compound & case & functional & remark & result \\
\hline
clean TiN(100) & bis(ethylcyclopentadienyl)ruthenium adsorbed on a full inhibitor layer of 1-hexyne (bound by BuCCH → C6H9* + ½ H2; 5.6 per nm²), less one molecule per cell,, slab cell with a surface area of 1.78 nm² & transition-state theory on rev-vdW-DF2//r2SCAN+rVV10 & not checked against measurements; its electronic state is in doubt; with estimated vibrations & log10 of the rate constant of molecular desorption in s⁻¹ (150 °C) 12.4 \\
amorphous SiO2 with 4.1 OH per nm² & tetrakis(tert-butoxo)hafnium adsorbed on a full inhibitor layer of trimethoxy(propyl)silane (bound by Si(nPr)(OMe)3 + H* → SiC5H13O2* + CH4O; 2.8 per nm²), 1.45 nm² cell & transition-state theory on ωB97M-V//r2SCAN+rVV10 & not checked against measurements; one patch of a glass that a learned potential made; the slab has a lower form; with estimated vibrations & log10 of the rate constant of molecular desorption in s⁻¹ (150 °C) 10.0; log10 of the rate constant of molecular desorption in s⁻¹ (250 °C) 12.1 \\
amorphous Al2O3 with 7.2 OH per nm² & dicarbonyl(methylcyclopentadienyl)(nitrosyl)molybdenum adsorbed on a full inhibitor layer of acetylacetone (enol) (bound by Hacac + OH* → C5H7O2* + H2O; 3.6 per nm²), 1.11 nm² cell & transition-state theory on rev-vdW-DF2//r2SCAN+rVV10 & not checked against measurements; one patch of a glass that a learned potential made; the slab has a lower form; with estimated vibrations & log10 of the rate constant of molecular desorption in s⁻¹ (150 °C) 12.8 \\
β-Si3N4(0001) with 6.0 OH and 6.0 NH per nm², carrying the product of O-H* + MoOF4 → O-MoOF3* + HF & H2 adsorbed, slab cell with a surface area of 1.50 nm² & transition-state theory on optB88-vdW//r2SCAN+rVV10 & not checked against measurements; the precursor's own reaction is doubtful; the slab has a lower form & log10 of the rate constant of molecular desorption in s⁻¹ (450 °C) 13.1 \\
Ru (0001), bare & dicarbonyl(cyclopentadienyl)cobalt adsorbed on a full inhibitor layer of butanethiol (bound by BuSH → C4H9S* + ½ H2; 5.7 per nm²), slab cell with a surface area of 1.57 nm² & transition-state theory on optB88-vdW//r2SCAN+rVV10 & not checked against measurements; with estimated vibrations & log10 of the rate constant of molecular desorption in s⁻¹ (150 °C) 12.3 \\
amorphous HfO$_2$ surface with an OH density of 6.7 nm⁻² & (cyclopentadienyl)tris(dimethylamido)hafnium adsorbed on a full inhibitor layer of benzenethiol (bound by PhSH + OH* → C6H5S* + H2O; 4.2 per nm²), slab cell with a surface area of 1.19 nm² & transition-state theory on rev-vdW-DF2//r2SCAN+rVV10 & not checked against measurements; one patch of a glass that a learned potential made; with estimated vibrations & log10 of the rate constant of molecular desorption in s⁻¹ (150 °C) 11.6 \\
bare Mo(110) & tetrakis(dimethylamido)hafnium adsorbed on a full inhibitor layer of butanal (bound by butanal → C4H7O* + ½ H2; 5.9 per nm²), 1.54 nm² cell & transition-state theory on optB88-vdW//r2SCAN+rVV10 & not checked against measurements; with estimated vibrations & log10 of the rate constant of molecular desorption in s⁻¹ (150 °C) 11.2; log10 of the rate constant of molecular desorption in s⁻¹ (250 °C) 12.7 \\
bare W(110) & tetrakis(ethylmethylamido)hafnium adsorbed on a full inhibitor layer of bis(dimethylamino)dimethylsilane (bound by SiMe2(NMe2)2 → SiC4H12N* + C2H6N*; 1.3 per nm²), 1.48 nm² cell & transition-state theory on r2SCAN+rVV10 & not checked against measurements; with estimated vibrations & log10 of the rate constant of molecular desorption in s⁻¹ (150 °C) 11.7 \\